amorphous Si64B36 oxide | r2SCAN+rVV10 (remark: a learned potential made the glass) | mass density: 2.083 g/cc | tensile modulus: 44.2 GPa | average cation coordination number: 3.63 | mean bond distance: 1.545 Å | formation energy E_f: -2.82 eV/atom
a-FeYSiB (atomic ratio Fe:Y:Si:B = 60:19:7:14) | r²SCAN (remark: a learned potential made the glass) | mass density: 6.120 g/cc | mean bond distance: 2.687 Å | formation energy E_f: -0.0253 eV/atom
non-crystalline Sb3S7 | r2SCAN+rVV10 (remark: a learned potential made the glass) | mass density: 3.612 g/cc | tensile modulus: 18.3 GPa | average coordination number Z: 2.41 | formation energy E_f: -0.114 eV/atom
non-crystalline Al–Hf–La–O (20.1 at.% Al, 13.4 at.% Hf, 3.7 at.% La and 62.7 at.% O) | r2SCAN+rVV10 (remark: a learned potential made the glass) | mass density: 6.176 g/cc | tensile modulus: 144 GPa | average cation coordination number: 5.46 | mean bond distance: 2.025 Å | formation energy E_f: -3.48 eV/atom
amorphous Mo45B40Si10W5 | r²SCAN (remark: a learned potential made the glass) | mass density: 8.478 g/cc | average coordination number Z: 10.9 | mean bond distance: 2.531 Å | formation energy E_f: -0.106 eV/atom
amorphous Si57Al27Y16 oxynitride with 55% N | r2SCAN+rVV10 (remark: a learned potential made the glass) | mass density: 3.440 g/cc | tensile modulus: 165 GPa | average cation coordination number: 4.49 | mean bond distance: 1.903 Å | formation energy E_f: -2.09 eV/atom
non-crystalline GeTeS (atomic ratio Ge:Te:S = 15:51:34) | r2SCAN+rVV10 (remark: a learned potential made the glass) | mass density: 4.483 g/cc | tensile modulus: 18.5 GPa | average coordination number Z: 2.40 | mean bond distance: 2.507 Å | formation energy E_f: -0.0551 eV/atom
amorphous Ge35As15Sn15Te35 | r2SCAN+rVV10 (remark: a learned potential made the glass) | mass density: 5.631 g/cc | tensile modulus: 33.1 GPa | average coordination number Z: 3.21 | mean bond distance: 2.712 Å | formation energy E_f: 0.0306 eV/atom
amorphous Ca64Ti26La10 | r²SCAN (remark: a learned potential made the glass) | mass density: 2.397 g/cc | average coordination number Z: 12.1 | mean bond distance: 3.669 Å | formation energy E_f: 0.215 eV/atom
non-crystalline Zr–Ti–O (22.3 at.% Zr, 11 at.% Ti and 66.7 at.% O) | r2SCAN+rVV10 (remark: a learned potential made the glass) | mass density: 5.027 g/cc | tensile modulus: 135 GPa | average cation coordination number: 6.27 | mean bond distance: 2.077 Å | formation energy E_f: -3.54 eV/atom
non-crystalline Zn–Sn–In–W–O (11.6 at.% Zn, 9.4 at.% Sn, 8.3 at.% In, 6.9 at.% W and 63.7 at.% O) | r2SCAN+rVV10 (remark: a learned potential made the glass) | mass density: 6.472 g/cc | tensile modulus: 83.7 GPa | average cation coordination number: 5.21 | mean bond distance: 2.025 Å | formation energy E_f: -1.85 eV/atom
non-crystalline Zn–Ge–Sn–O (22.4 at.% Zn, 12.2 at.% Ge, 6.1 at.% Sn and 59.2 at.% O) | r2SCAN+rVV10 (remark: a learned potential made the glass) | mass density: 5.326 g/cc | tensile modulus: 92.3 GPa | average cation coordination number: 4.60 | mean bond distance: 1.952 Å | formation energy E_f: -1.67 eV/atom
a-FeCoB (atomic ratio Fe:Co:B = 50:38:12) | r²SCAN (remark: a learned potential made the glass) | mass density: 7.910 g/cc | average coordination number Z: 12.4 | mean bond distance: 2.498 Å | formation energy E_f: 0.0399 eV/atom
non-crystalline Hf–Lu–Zr–O–N (28.1 at.% Hf, 7.1 at.% Lu, 4.4 at.% Zr, 30.2 at.% O and 30.2 at.% N) | r2SCAN+rVV10 (remark: a learned potential made the glass) | mass density: 9.405 g/cc | tensile modulus: 153 GPa | average cation coordination number: 5.84 | mean bond distance: 2.164 Å | formation energy E_f: -2.69 eV/atom
amorphous Fe50B25Co20Hf5 | r²SCAN (remark: a learned potential made the glass) | mass density: 8.182 g/cc | average coordination number Z: 12.0 | mean bond distance: 2.458 Å | formation energy E_f: -0.0497 eV/atom
amorphous P15Ge5Te45Se35 | r2SCAN+rVV10 (remark: a learned potential made the glass) | mass density: 4.825 g/cc | tensile modulus: 17.9 GPa | average coordination number Z: 2.38 | mean bond distance: 2.546 Å | formation energy E_f: 0.0537 eV/atom
amorphous Zr50Bi25W25 oxide | r2SCAN+rVV10 (remark: a learned potential made the glass) | mass density: 6.399 g/cc | tensile modulus: 72.0 GPa | average cation coordination number: 5.76 | mean bond distance: 2.101 Å | formation energy E_f: -2.74 eV/atom
non-crystalline Zn–Si–O (35.7 at.% Zn, 9.5 at.% Si and 54.8 at.% O) | r2SCAN+rVV10 (remark: a learned potential made the glass) | mass density: 4.714 g/cc | tensile modulus: 83.0 GPa | average cation coordination number: 4.13 | mean bond distance: 1.914 Å | formation energy E_f: -1.95 eV/atom
amorphous Si94B6 oxynitride with 35% N | r2SCAN+rVV10 (remark: a learned potential made the glass) | mass density: 2.476 g/cc | tensile modulus: 116 GPa | average cation coordination number: 3.92 | mean bond distance: 1.664 Å | formation energy E_f: -2.15 eV/atom
non-crystalline La–Hf–O (35.8 at.% La, 3.5 at.% Hf and 60.7 at.% O) | r2SCAN+rVV10 (remark: a learned potential made the glass) | mass density: 6.487 g/cc | tensile modulus: 82.2 GPa | average cation coordination number: 6.35 | mean bond distance: 2.425 Å | formation energy E_f: -3.67 eV/atom
non-crystalline GeAsSeS (atomic ratio Ge:As:Se:S = 37:22:30:11) | r2SCAN+rVV10 (remark: a learned potential made the glass) | mass density: 4.429 g/cc | tensile modulus: 27.9 GPa | average coordination number Z: 2.95 | mean bond distance: 2.426 Å | formation energy E_f: -0.0888 eV/atom
amorphous Ga83Hf17 oxide | r2SCAN+rVV10 (remark: a learned potential made the glass) | mass density: 6.040 g/cc | tensile modulus: 121 GPa | average cation coordination number: 4.87 | mean bond distance: 1.937 Å | formation energy E_f: -2.33 eV/atom
non-crystalline Hf–Zr–Ta–O (19.1 at.% Hf, 11.9 at.% Zr, 2 at.% Ta and 67 at.% O) | r2SCAN+rVV10 (remark: a learned potential made the glass) | mass density: 7.934 g/cc | tensile modulus: 135 GPa | average cation coordination number: 6.40 | mean bond distance: 2.107 Å | formation energy E_f: -3.65 eV/atom
amorphous Zn60Ge23W17 oxide | r2SCAN+rVV10 (remark: a learned potential made the glass) | mass density: 5.506 g/cc | tensile modulus: 65.4 GPa | average cation coordination number: 4.41 | mean bond distance: 1.904 Å | formation energy E_f: -1.81 eV/atom